DFT results

crystal & symmetry & system & functional & remark & result & measured \\
\hline
Ti5Ga & Cmmm & +3% uniaxial strain along [001] & r²SCAN+SOC & - & density of states within about 0.2 eV of the Fermi level 1.234 states/eV per atom; energy relative to the unstrained cell 3.810 meV/atom; uniaxial stress, positive in tension 2.360 GPa & - \\
In2SiGeO7 & #74 & - & GGA-PBEsol & - & electron effective mass 0.23 m_e & - \\
PdSb2 & #58 & uniaxial [010] strain of -1.2% & PET-OMAD-S (machine-learned potential) & without LO-TO splitting & highest zone-center phonon 210 cm-1 & - \\
Na2NiO2 & R-3m & - & vdW-DF-cx & - & density of states within about 0.2 eV of the Fermi level 0.490 states/eV per atom; spin polarisation near the Fermi level 76.90 %; largest spin moment on one atom 1.064 μB & - \\
D019 YAl3 & #194 & - & rSCAN & - & density of states within about 0.2 eV of the Fermi level 0.313 states/eV per atom & - \\
Zr2Ni2Sn & Cmmm & - & WC & - & density of states within about 0.2 eV of the Fermi level 0.632 states/eV per atom & - \\
TiV5 & #164 & - & r²SCAN+SOC & - & density of states within about 0.2 eV of the Fermi level 1.670 states/eV per atom & - \\
Ni2SnPb7 & #5 & - & PET-OMat-S (machine-learned potential) & doubtful: the cell and its end members may not have kept one structure & energy of mixing from NiSn4 and NiPb4 in the I4/mmm structure -1.183 meV/atom & - \\
NaCa4B3N6 & #229 & - & SG4 & - & formation energy -1.04 eV/atom & - \\
PbGe3Si & #44 & - & HSE & - & calculated band gap 0.00 eV & - \\
MgCdZn2O4 & Cmmm & +1.5% shear strain between [010] and [001] & GGA-PBEsol & without LO-TO splitting & highest zone-center phonon 541 cm-1 & - \\
Na2PbGeSe4 & Cm & +2.25% biaxial strain in the (010) plane, other dimensions held & HSE & - & calculated smallest direct gap 2.376 eV & - \\
CaGe2Te3 & Immm & - & GGA-PBEsol & - & density 5.652 g/cm³; mean distance to the nearest neighbour 2.975 Å; lattice constant a 4.268 Å; lattice constant b 6.031 Å; lattice constant c 12.97 Å; mean distance from the Ge site to its 6 nearest neighbours 2.999 Å & - \\
YLu3Zr2P6 & #38 & -1.5% biaxial strain parallel to (010) & r²SCAN+SOC & - & density of states within about 0.4 eV of the Fermi level 0.248 states/eV per atom & - \\
Nb9Fe2Ru & #12 & +2% biaxial strain parallel to (001) & SevenNet-0 (machine-learned potential) & without LO-TO splitting & highest zone-center phonon 193 cm-1 & - \\
Mg4NiRh & #65 & - & DFT-LDA & - & density of states within about 0.2 eV of the Fermi level 0.392 states/eV per atom & - \\
Hf2Zn & #139 & - & r²SCAN & - & resistivity times mean free path, ρλ (in the basal plane) 10.66 10⁻¹⁶ Ω m²; resistivity times mean free path, ρλ (along c) 21.11 10⁻¹⁶ Ω m² & - \\
AgCd2GaO4 & #31 & - & GGA-PBEsol & doubtful: the gap is so narrow that the bands may be crossed or inverted & calculated smallest direct gap 0.307 eV & - \\
Y2PtAl & #38 & - & BEEF-vdW & - & calculated band gap 0.00 eV & - \\
cotunnite (PbCl2) & #62 & P = 8 GPa & PET-OMAD-S (machine-learned potential) & - & shear modulus (Hill average) 18.96 GPa; Young's modulus (Hill average) 52.47 GPa; Poisson's ratio (Hill average) 0.384; longitudinal speed of sound in a polycrystal 3.764 km/s; transverse speed of sound in a polycrystal 1.634 km/s; elastic Debye temperature 197.1 K & PbCl2 (orthorhombic, Pnma) at ambient pressure: shear modulus 10.24 GPa (single crystal, 298 K, isotropic Hill average from single-crystal elastic constants, Brillouin scattering), Poisson's ratio 0.342 (single crystal, 298 K, isotropic Hill average from single-crystal elastic constants, Brillouin scattering), longitudinal speed of sound 2.698 km/s (single crystal, 298 K, isotropic Hill average from single-crystal elastic constants, Brillouin scattering), transverse speed of sound 1.323 km/s (298 K, isotropic Hill average from single-crystal constants, Brillouin scattering elastic constants), Debye temperature 148.7 K (single crystal, 298 K, from elastic constants, isotropic Hill average from single-crystal elastic constants, Brillouin scattering) \\
La3CuSnSe7 & #173 & - & GGA-PBEsol & - & calculated smallest direct gap 1.235 eV & - \\
Ba2AgGa & #160 & - & HSE & - & formation energy -0.32 eV/atom & - \\
GeBr4 & #121 & lattice fixed to that of SiBr4 & MVS & - & calculated band gap 4.17 eV & - \\
Ag2Ni5 & #139 & - & r²SCAN & - & calculated band gap 0.00 eV & - \\
LiRh2Mg & #225 & - & optB86b-vdW & - & volume 13.7 Å³/atom & - \\
NiPtAl2 & P4/mmm & -0.8% uniaxial strain along [001] & r²SCAN & - & density of states within about 0.2 eV of the Fermi level 0.396 states/eV per atom; mean Fermi velocity 6.915 10⁵ m/s; energy relative to the unstrained cell 0.282 meV/atom; uniaxial stress, positive in tension -0.682 GPa & - \\
ordered Ga0.5Al0.5BSb2 & #8 & - & GGA-PBEsol & - & volume 22.8 Å³/atom & - \\
Y2AgAuTe & #38 & - & r²SCAN & - & density of states within about 0.4 eV of the Fermi level 0.806 states/eV per atom; highest zone-centre vibration of the computed cell 204.1 cm⁻¹; energy of mixing from Y2Ag2Te and Y2Au2Te in the P-6m2 structure -3.823 meV/atom & - \\
BiGaTe3 & #36 & - & rVV10 & - & formation energy -0.22 eV/atom & - \\
ordered Mg0.5Cd0.25Zn0.25Se & #115 & (110) biaxial strain, ε∥ = +2%, ε⊥ = 0 & GGA-PBEsol & - & static dielectric constant 9.3 & - \\
RbNaHgF6 & #149 & - & r²SCAN+SOC & - & formation energy -1.90 eV/atom & - \\
LaMnCoP2 & #119 & - & GGA-PBEsol & - & bulk modulus 131 GPa & - \\